Calculated properties

Crystal	Symmetry	Case	Theory	Remark	Result
rhombohedral CrWF6	R-3, #148	-	HSE06 hybrid DFT	-	calculated band gap 1.74 eV
trigonal TeAsBr	P3m1, #156	-	HSE06+D3(BJ)	-	volume 26.8 Å³ per atom
cubic Na3TeF	Pm-3m, #221	(001) biaxial strain, ε = -1.6%	HSE12+SOC	-	calculated smallest direct gap 3.572 eV; energy relative to the unstrained cell 2.362 meV/atom; mean in-plane stress, positive in tension -1.197 GPa
rhombohedral Bi2ScAlO6	R3, #146	(0001) biaxial strain, ε = +1.5%	DFT (PBEsol)	without LO-TO splitting	highest zone-center phonon 670 cm⁻¹